First-principles data

When PbO2 (I4_1/amd) is calculated with HSE06, the calculated band-gap energy is 0.61 eV. Experimentally, PbO2 (β, P42/mnm) has an optical gap of 1.7 eV.
We ran HSE12+SOC on Ta5W3N6 (C2/m) and found that its calculated band-gap energy is 0.00 eV.
We ran TM on Ti5Al3 (Cmmm) and found that its calculated band-gap energy is 0.00 eV.
When MgLa2NiIn (P4/mmm) is calculated with LDA, the calculated band-gap energy is 0.00 eV.
We ran sX-LDA on BiAs2InSe2Te4 (Pm) (+1.5% biaxial strain in the (001) plane) and found that its calculated band-gap energy is 0.32 eV.
We ran PBEsol on VGaGe (P3_112) (on the lattice of VSiGe) and found that its calculated band-gap energy is 0.00 eV.
We ran HSE12s on As4Te5 (P2_1/m) and found that its calculated band-gap energy is 1.34 eV.
When HgN2 (C2/m) (at 1 GPa) is calculated with HSE06, the calculated band-gap energy is 0.00 eV.